formula & space group & case & measured & functional & remark & ionization potential (IP) [eV] \\
\hline
ScAlN2 & R-3m & (11-20) surface, 6.0 Å film & - & LDA & - & 4.3 \\
Hg$_2$MgS$_2$Se & P3m1, trigonal & (11$\bar{2}$0) facet, 4.3 Å film & - & PBE+D4 & - & 6.0 \\
ZnP$_2$O$_6$ & C2/c, monoclinic & (001) facet, 7.1 Å film & - & PBE & - & 6.8 \\
Ga$_3$In$_3$Sb$_2$As$_4$ & Cm, monoclinic & (010) facet, 19.2 Å film & - & r2SCAN & - & 4.7 \\
alpha-cadmium sulphate & - & (100) facet, slab thickness = 16.4 Å & - & PBE & - & 7.6 \\
ferroelectric NbLiO$_3$ & R3c, rhombohedral & (11$\bar{2}$0) facet, 7.6 Å film & - & r2SCAN & - & 7.4 \\
hafnium sulfide (HfS$_3$) & P2$_1$/m, monoclinic & 2D form, 1 layer & - & PBEsol & - & 5.9 \\
rock-salt PbTe & Fm$\bar{3}$m, cubic & (001) facet, 16.1 Å film & PbTe (Fm-3m): ionisation energy 5 eV (sum of gap and electron affinity) & r2SCAN & - & 4.6 \\
InSr$_2$PO$_6$ & Fm$\bar{3}$m, cubic & (110) facet, 5.4 Å film & - & PBEsol & - & 4.7 \\
Cd2SSe & P3m1 & (11-20) surface, 8.4 Å film & - & AM05 & - & 6.0 \\
MgZnBr4 & P2/m & sheet, 2 layers & - & PBE+D3(BJ) & - & 7.1 \\
indium aluminum phosphide (In$_4$AlP$_5$) & R3m, rhombohedral & (11$\bar{2}$0) facet, 4.1 Å film & - & PBE & - & 5.5 \\
potassium sodium telluride (KNaTe) & Pnma, orthorhombic & (001) facet, 14.1 Å film & - & BLYP & - & 3.0 \\
ZrGeO$_4$ & I4$_1$/a, tetragonal & (001) facet, 10.5 Å film & - & LDA & - & 7.9 \\
scandium nitride (ScN) & - & (001)-oriented film, about 9 Å thick, with Y for the outermost Sc & - & HSEsol & - & 2.8 \\
Sb$_4$SSe$_3$Te$_2$ & Cm, monoclinic & 2D form, 2 layers & - & rev-vdW-DF2 & doubtful & 5.9 \\
MgO & Fm-3m & (110) surface, 10.5 Å film & MgO (Fm-3m): ionisation energy 6.7 eV (MIES) & PBE+D3(BJ) & - & 4.7 \\
Hg3AsSe3SI & P63mc & sheet, 2 layers & - & HSE06@PBE & doubtful & 5.8 \\
galena (PbS) & Fm-3m & (110) surface, 18.8 Å film & PbS (Fm-3m): ionisation energy 5 eV (photoemission threshold) & r2SCAN+rVV10 & - & 4.4 \\
potassium sodium chloride (K$_2$Na$_3$Cl$_5$) & I4/mmm, tetragonal & (100) facet, 8.4 Å film & - & r2SCAN0+D4 & - & 7.6 \\
In$_2$CS & P3m1, trigonal & (11$\bar{2}$0) facet, 7.6 Å film & - & PBEsol & - & 5.0 \\
Hg$_2$SSe & Cm, monoclinic & (010) facet, 6.4 Å film & - & PBEsol & - & 5.7 \\
rutile GeO2 & P42/mnm & (100) surface, 11.1 Å film & - & r2SCAN & - & 8.8 \\
rock-salt BaSe & Fm-3m & (001) surface, 9.8 Å film & BaSe (cubic, Fm-3m): ionisation energy 4.7 eV (298 K, photoelectric threshold) & HSE06@PBE & - & 4.8 \\
monoclinic HfO$_2$ & - & (010) facet, 10.3 Å film & - & HSE06@PBE & - & 4.9 \\
lead tin selenide (Pb$_2$SnSe$_3$) & I4/mmm, tetragonal & (100) facet, 8.6 Å film & - & optB86b-vdW & - & 4.7 \\
HfSiO$_4$ & Cmmm, orthorhombic & (010) facet, 6.5 Å film & - & PBEsol & - & 7.4 \\
indium nitride (InN) & - & (110)-oriented film, about 11 Å thick, with Ga for the outermost In & - & PBEsol & - & 5.6 \\
K$_2$ClBr & R$\bar{3}$m, rhombohedral & (11$\bar{2}$0) facet, 4.5 Å film & - & PBEsol & - & 5.9 \\
magnesium silicide (Mg$_2$Si) & Fm$\bar{3}$m, cubic & (110) facet, 11.2 Å film & - & PBE+D3(BJ) & - & 3.9 \\
wurtzite ZnTe & P6$_3$mc, hexagonal & (11$\bar{2}$0) facet, 4.4 Å film & ZnTe (F-43m): ionisation energy 5.79 eV & HSE06 & - & 6.2 \\
GaAlAs2 & P3m1 & (11-20) surface, 10.0 Å film & - & r2SCAN & - & 5.6 \\